Simulation summary

- amorphous indium gallium zinc oxide (In:Ga:Zn = 3:1:1 in atomic ratio) with interstitial hydrogen, 168-atom sample no. 2, Fermi level at the conduction band minimum, against ½H2: HISS (remark: a learned potential made the glass; not checked against measurements) defect formation energy at the lowest-energy site, q = +1 -1.03 eV, minimum formation energy across sites in the -1 charge state, excluding non-hydride configurations at -1 0.65 eV
- amorphous In-Ga-Zn oxide (In:Ga:Zn = 1:3:2), In atom (bonded to 4 O; to 5 O without the defect; 3.12 Å from the defect) at an O vacancy holding two H (charge +2; as one H on metal and a hydroxyl; the missing O was bonded to 2 Ga and 1 Zn; nearest metals Ga at 1.9 Å, Ga at 2.0 Å, Zn at 2.9 Å, Ga at 3.3 Å and Ga at 3.3 Å): HSE06 on r2SCAN geometries (remark: such values missed their lab check, which had only other elements; a learned potential made the glass) ¹¹⁵In quadrupole coupling C_Q (eQV_zz/h) 253 MHz